{"formula": "ZrV5C6", "sg": "C2/m", "xc": "DFT (r2SCAN)", "formation energy per atom [eV/atom]": -0.52}
{"formula": "V2Si4O11", "sg": "P-1", "xc": "r2SCAN+U", "theoretical smallest direct gap [eV]": 1.72}
{"formula": "B2 LuCd", "xc": "DFT (r2SCAN)", "formation energy per atom [eV/atom]": -0.33}
{"formula": "Sr3Ga2N4", "sg": "Pnna", "xc": "derived from HSE06, and from the study of doping limits (r2SCAN, against HSE06's band edges)", "Fermi energy range ΔE_F between the two doping limits [eV]": 1.79}
{"formula": "NbRh3Al2", "sg": "P4/mmm", "xc": "DFT (r2SCAN)", "formation energy per atom [eV/atom]": -0.96}
{"formula": "ScZr3N", "sg": "Pm-3m", "xc": "DFT (PBEsol)", "formation energy per atom [eV/atom]": -0.79}
{"formula": "K2Zn2Se3", "sg": "C2/c", "case": "neutral selenium vacancy (V(Se)), Se-rich conditions", "xc": "r2SCAN+rVV10", "E_f [eV]": 3.31}
{"formula": "Cu2CdSiTe2S2", "sg": "C2", "xc": "r2SCAN+rVV10", "density [g/cm³]": 5.32, "decomposition energy (negative if stable) [meV per atom]": 52, "atomisation energy per atom [eV/atom]": 3.58}
{"formula": "EuCuGa2", "sg": "Cmcm", "xc": "r2SCAN+rVV10", "theoretical band gap [eV]": 0.00}
{"formula": "TlBSe3", "sg": "Cc", "xc": "evGW0", "theoretical band gap [eV]": 2.03}
{"formula": "Bi2CdTiO6", "sg": "R3", "xc": "hybrid DFT (HSE06)", "theoretical smallest direct gap [eV]": 4.03, "theoretical E_gap with SO coupling [eV]": 3.41}
{"formula": "Zr5NbC5", "sg": "C2/m", "case": "zinc in an interstitial position (Zn(i))", "xc": "DFT (r2SCAN)", "E_b of one added Zn atom [eV]": -2.31, "intercalation voltage for one added Zn atom [V]": -1.16, "lattice volume expansion due to a single zinc interstitial [Å3]": 11.5, "ΔM_tot of the cell on adding one Zn atom [μB]": 0.00}
{"formula": "jacobsite (MnFe2O4)", "case": "gap: HSE06, wavelength: 589, thickness: 500", "xc": "r2SCAN+U with independent particles and HSE06's gap, where absorption reaches 1 per μm", "remark": "0.57 eV above the gap", "optical absorption edge taken at α = 1 μm⁻¹ [eV]": 2.20}
{"formula": "beta-TaON", "case": "gap: G0W0, wavelength: 589, thickness: 500", "xc": "r2SCAN with independent particles and G0W0's gap, at long wavelengths", "static refractive index in the independent-particle approximation": 2.70, "long-wavelength birefringence in the independent-particle approximation": 0.199}
{"formula": "BaSc2O4", "sg": "C2/c", "xc": "DFT (r2SCAN)", "bulk modulus K [GPa]": 129}
{"formula": "PbNi2F6", "sg": "P-31m", "xc": "r2SCAN+U", "elongation of the crystal's equilibrium form": 1, "Wulff shape flatness": 1.07, "area-weighted mean surface energy from the Wulff construction [J/m2]": 0.51, "formation energy E_f of 5 nm NPs [eV/atom]": -2.326, "sphericity of the equilibrium crystal shape": 0.908}
{"formula": "Ga2GeO5", "sg": "Pnma", "xc": "DFT (r2SCAN)", "self-trapping energy E_ST of a hole [eV]": 1.142, "depth of the hole polaron level [eV]": 2.63}
{"formula": "Rh2Cd2B", "sg": "Cmcm", "xc": "r2SCANh", "mean atomic volume [A^3/atom]": 14.3}
{"formula": "La18Mn8AuSb36", "sg": "C2", "xc": "DFT (r2SCAN)", "remark": "the magnetic order is undecided", "maximum local moment m_max [μB]": 4.08, "saturation magnetisation μ_0M_s [T]": 0.22, "Fermi-level spin polarization magnitude [%]": 53, "energy by which FM order is favored over the best competing order [meV per magnetic atom]": 2}
{"formula": "C4S2F12(10-3) slab", "sg": "P21/c", "xc": "r2SCAN+rVV10", "E_surf [J/m2]": 0.14}
{"formula": "MnNi3Ga", "sg": "Amm2", "xc": "DFT (r2SCAN)", "theoretical band gap [eV]": 0.00}
{"formula": "Y2Ni12As7", "sg": "P-6", "xc": "DFT (r2SCAN)", "formation energy per atom [eV/atom]": -0.55}
{"formula": "Sc4SbTe3(001) slab", "sg": "I4/mmm", "xc": "DFT (r2SCAN)", "E_surf [J/m2]": 0.40}
{"formula": "La6Sn3N2", "sg": "I4/mmm", "xc": "DFT (r2SCAN)", "bulk modulus K [GPa]": 57}
{"formula": "Lu15AlO16Se8", "sg": "Cm", "xc": "r2SCANh", "mean atomic volume [A^3/atom]": 16.0}
{"formula": "Mg2Zn", "sg": "Fm-3m", "xc": "DFT (r2SCAN)", "mean atomic volume [A^3/atom]": 22.0}
{"formula": "Ta2Mo", "sg": "I4/mmm", "xc": "DFT (r2SCAN)", "bulk modulus K [GPa]": 223}
{"formula": "Cu2MgSnTe4(001) slab", "sg": "I-42m", "xc": "the study of adsorption in HSE06+D4 (starting from r2SCAN+rVV10's structures)", "E_ads of CO (HSE06+D4) [eV]": -0.51}
{"formula": "Sc2AsSe", "sg": "R-3m", "case": "neutral selenium vacancy (V(Se)), Se-rich conditions", "xc": "DFT (r2SCAN)", "E_f [eV]": 4.30}
{"formula": "Cd2Zn2TeSe3", "sg": "C2", "case": "copper on the zinc site (Cu(Zn))", "xc": "the study of a defect (r2SCAN+rVV10, against HSE06's band edges, with one trapped carrier's self-interaction removed)", "ΔH_f of the defect at E_F = E_VBM + E_g/2 in its most favorable growth limit [eV]": 0.40, "E_form (lowest-energy defect site, midgap E_F, growth conditions favouring the defect) [eV]": 0.40}
{"formula": "HfVIr", "sg": "Imma", "xc": "DFT (r2SCAN)", "theoretical band gap [eV]": 0.00}
{"formula": "NbTe3(010) slab", "sg": "Cmcm", "xc": "r2SCAN+rVV10", "work function [eV]": 5.01}